First-principles data

| Compound | Space group | Case | Functional | Remark | Result | experimental value |
|---|---|---|---|---|---|---|
| Hf3TiS4Se4 | P-3m1 | N substituting for S (site 2 of 2), 1 in 12 | HSE06+D3(BJ) | - | substitution energy E_sub 2.01 eV | - |
| CoPtNiSi6 (cobalt platinum nickel silicide) | P3m1, no. 156 | neutral V_{Pt} defect, 36-atom simulation cell | PBEsol | - | average DOS within approximately ±0.4 eV of the Fermi level 0.258 states/eV per atom | - |
| copper molybdate | Cmcm, no. 63 | (1 1 0) surface, film thickness 9.6 Å | rev-vdW-DF2 | - | computed E_gap 0.00 eV | - |
| WMo3P6As2 | Cm, no. 8 | Ge_{P} defect (site 2 of 6), 1 out of 18 | HSE06 | - | substitution energy E_sub 1.22 eV | - |
| In4NP3 | P3m1, no. 156 | - | HSE06 | - | computed E_gap 0.00 eV | - |
| tetragonal copper cadmium germanium selenide | - | Cr_{Cd} defect, 1 out of 4 | r²SCAN | - | M_tot per cell 4 Bohr magnetons; highest spin magnetic moment among all atomic sites 3.684 Bohr magnetons | - |
| Ga2Al2BAs5 | Cm, no. 8 | neutral B_{i} defect, 30-atom supercell, referenced to the pure elements | PBEsol | - | E_form 1.87 eV | - |
| Zr-Co-Ni compound ZrCoNi6 | P4/mmm, no. 123 | - | r²SCAN | - | cell volume per atom 11.8 Å^3/atom | - |
| Zr-Al compound Zr2Al3 | - | (110) slab, slab thickness ca. 9 Å, Miller indices {210} in the underlying cubic lattice, Ga substitution at the outermost Al positions | HSE06 | - | computed E_gap 0.00 eV | - |
| Nb-Ni-Al compound Nb2NiAl3 | P63/mmc, no. 194 | neutral Al_{Ni} defect, 36-atom simulation cell | r²SCAN | - | mean radial displacement of the defect's first coordination shell (positive outward) 0.121 Å; maximum host-atom displacement Δr_max 0.132 Å | - |
| Mn-Fe compound Mn2Fe | C2/c, no. 15 | - | vdW-DF-cx | - | average DOS within approximately ±0.2 eV of the Fermi level 1.056 states/eV per atom | - |
| Sn3Ge4S3Se4 | Cm | Li substituting for Ge (site 2 of 4), 1 in 12 | rev-vdW-DF2 | doubtful: it includes the strain energy of another functional's geometry | substitution energy E_sub -1.44 eV | - |
| Sc4InS2 (scandium indium sulfide) | Cmcm, no. 63 | neutral V_{S} defect, 28-atom simulation cell | HISS | - | average DOS within approximately ±0.4 eV of the Fermi level 0.479 states/eV per atom | - |
| zircon-type yttrium orthovanadate | - | - | r²SCAN | - | unit-cell parameter a 7.131 Å; c 6.296 Å | a = 7.123, c = 6.291 Å (zircon) |
| Pd-Ni compound Pd5Ni | R32, no. 155 | (10-10) surface, film thickness 8.1 Å | PBEsol | - | surface energy σ 1.96 J m⁻² | - |
| Sc5PSe4 | I4/m | (100) surface, 17.0 Å film | r²SCAN | - | average DOS within approximately ±0.2 eV of the Fermi level 0.591 states/eV per atom | - |
| Au-Ag-In compound AuAgIn4 | P4/mmm, no. 123 | Pt_{Ag} defect, 1 out of 4 | r²SCAN | - | substitution energy E_sub -1.63 eV | - |
| Ag2SiTe3 | P21/c, no. 14 | (0 1 0) surface, film thickness 7.3 Å | r²SCAN | - | conduction band minimum below the vacuum level 4.57 eV | - |
| MnAgZn | P4/nmm | (100) surface, 4.2 Å film | PBEsol+DMFT | doubtful: the cell's symmetry or starting geometry may have kept it from a lower structure | maximum long-time d-shell magnetic moment in the paramagnetic phase 1.681 Bohr magnetons; largest instantaneous d-shell moment m_inst 2.515 Bohr magnetons; quasiparticle mass enhancement 2.726 | - |
| vanadium monoselenide | Cmcm, no. 63 | Au_{V} defect, 1 out of 16 | PBEsol | doubtful: the moment doesn't fit the electron count, so bands are partly filled on this k-mesh | M_tot per cell 3.135 Bohr magnetons; highest spin magnetic moment among all atomic sites 2.140 Bohr magnetons | - |
| Hf-Fe-Pt-Al compound HfFePtAl | F-43m, no. 216 | - | HSE06 | - | average DOS within approximately ±0.4 eV of the Fermi level 0.423 states/eV per atom; spin polarization near the Fermi level -0.54 %; highest spin magnetic moment among all atomic sites 1.779 Bohr magnetons | - |
| SbAsO3 | P21/c, no. 14 | nanosheet, number of layers: 1 | HISS | - | computed E_gap 5.70 eV | - |
| 6H-zinc sulphide | - | Mo_{Zn} defect (site 1 of 3), 1 out of 18 | r²SCAN | - | unit-cell parameter a 3.811 Å; c 18.73 Å; mean distance between the dopant and its 4 nearest neighbours 2.355 Å; volume change per atom 0.486 % | - |
| La3Ir | - | (100) film, about 11 Å thick | r²SCAN | - | work function 2.90 eV | - |
| Ta-Nb-Ga compound TaNb4Ga3 | C2/c, no. 15 | neutral V_{Nb} defect, 32-atom supercell, referenced to the pure elements | PBEsol | - | E_form 3.03 eV | - |
| Sc-Co-In compound Sc3CoIn | P63/mmc, no. 194 | (10-10) surface, film thickness 17.7 Å | r²SCAN | - | average DOS within approximately ±0.2 eV of the Fermi level 0.762 states/eV per atom | - |
| V-Mo-Pt compound V4MoPt5 | P4/mmm, no. 123 | (1 1 0) surface, film thickness 5.7 Å | r²SCAN | - | mean nearest-neighbor separation 2.634 Å; distance between the top and bottom atomic planes of the slab 3.714 Å; minimum atomic pair distance r_min 2.609 Å | - |
| W2MoVTe8 (tungsten molybdenum vanadium telluride) | P3m1, no. 156 | neutral antisite vanadium on the W sublattice (site 1 of 2), 36-atom simulation cell | r2SCAN+rVV10 | - | mean radial displacement of the defect's first coordination shell (positive outward) -0.035 Å; maximum host-atom displacement Δr_max 0.045 Å | - |
| potassium trifluorostannate(II) | P21/m, no. 11 | Na_{K} defect, 1 out of 6 | HSE06 | - | computed largest eigenvalue gap in the neighborhood of the Fermi level 4.548 eV; computed electronic gap between occupied and empty levels 4.548 eV | - |
| SrNiSi2 (strontium nickel silicide) | - | (11-20) slab, thickness t ≈ 10 Å (ordered-cell indices), Pt substitution at the outermost Ni sites | HSEsol | doubtful | average DOS within approximately ±0.2 eV of the Fermi level 0.296 states/eV per atom | - |
| Sn2TeSe6 | - | neutral Se_{Sn} defect in a sheet, 27-atom supercell, referenced to the pure elements | PBEsol | - | E_form 1.56 eV | - |
| NbCrTe5 (niobium chromium telluride) | P21/m, no. 11 | (0 1 0) surface, film thickness 9.3 Å | HSE06 | doubtful | computed E_gap 0.24 eV | - |